DFT results

- Mg2Cd2Hg2S4TeSe [Cm], 1 + 1 superlattice: HSE06 average nearest-neighbor distance around Cd (CN = 4) 2.616 angstrom, average nearest-neighbor distance around Hg (CN = 4) 2.615 angstrom
- Al2 Co1 Cu1 Pt1 [Pmn2₁], superlattice period 2 + 2: PET-OMat-S (machine-learned potential) Hill-averaged shear modulus G_H 63.09 GPa, aggregate Young's modulus Y (VRH) 165.5 GPa, isotropic Poisson ratio (VRH) 0.312, longitudinal sound speed in the polycrystalline material 5.015 km s⁻¹, isotropic aggregate V_S 2.622 km s⁻¹, Θ_D (elastic) 367.2 K
- SrCaRh2O2 [P-4m2], 1 + 1 superlattice: SevenNet-l3i5 (machine-learned potential) volume per atom 17.7 Å³ per atom
- Co2ZrGe2 [I4/mmm]: AM05 (remark: doubtful: it includes the strain energy of another functional's geometry) formation energy per atom -0.57 eV per atom
- P1 S2 Sc3 [Immm]: r2SCAN formation energy per atom -2.03 eV per atom
- As1 Mg1 P1 Si1 [P4̄], superlattice period 2 + 2: PET-MAD-S 1.6 (machine-learned potential) Hill-averaged shear modulus G_H 33.41 GPa, aggregate Young's modulus Y (VRH) 85.77 GPa, isotropic Poisson ratio (VRH) 0.283, longitudinal sound speed in the polycrystalline material 6.105 km s⁻¹, isotropic aggregate V_S 3.356 km s⁻¹, Θ_D (elastic) 396.6 K
- S2 Sn1 Zn1, freestanding sheet, bilayer, parallel stacking, S over S: TASK D(E) averaged from about 0.2 eV below to about 0.2 eV above E_F 0.239 states/eV per atom
- ordered KAu₂As₀.₅P₀.₅ [C2], superlattice period 3 + 3: HSE03 theoretical bandgap 1.14 eV
- Co1 Pt1 Rh1 W1 [Pma2], superlattice period 2 + 2: r2SCAN average nearest-neighbor distance around Pt (CN = 12) 2.709 angstrom
- MoSi2-type Au₂Al [I4/mmm]: HSE06 formation energy per atom -0.33 eV per atom; vs observed: Au2Al (γ): formation enthalpy = -104.7 kJ/mol
- ordered Ta₀.₅Nb₁.₅CoNi [I4mm], superlattice period 1 + 1: SevenNet-l3i5 (machine-learned potential) elastic stiffness coefficient c44 64.24 GPa, highest Γ-point phonon frequency of the simulation cell 267.1 cm⁻¹, isotropic Poisson ratio (VRH) 0.403, longitudinal sound speed in the polycrystalline material 5.638 km s⁻¹, isotropic aggregate V_S 2.271 km s⁻¹, Θ_D (elastic) 316.1 K
- cubic perovskite strontium metasilicate: LDA threshold energy for strong absorption (10 per micrometer) 6.895 eV, reflectivity at 589 nm 11.47 %, RI at 589 nm 2.025, k (589 nm) 0.000, RI at 193 nm 2.346, k (193 nm) 0.104; vs observed: SrSiO3 (monoclinic): refractive index = 1.599 (at 589 nm, smaller of two listed indices)
- Co4 Cu3 Ni3 Pt2 [Pmc2₁], superlattice period 2 + 2: EAM (force field) Hill-averaged shear modulus G_H 60.88 GPa, aggregate Young's modulus Y (VRH) 163.9 GPa, isotropic Poisson ratio (VRH) 0.346, longitudinal sound speed in the polycrystalline material 4.658 km s⁻¹, isotropic aggregate V_S 2.262 km s⁻¹, Θ_D (elastic) 334.8 K
- Al1 Cu2 O4 Sc1 [R3̄m], superlattice period 1 + 1: LDA formation energy per atom -2.45 eV per atom
- Fe1 Mn1 Mo1 V4 W1 [Pmm2], superlattice period 1 + 1: PBEsol formation energy per atom -0.15 eV per atom
- Ba4CuAuAs2 [P4/nmm], 2 + 2 superlattice: mTASK reciprocal of the direction-averaged inverse hole effective mass 0.399 m_e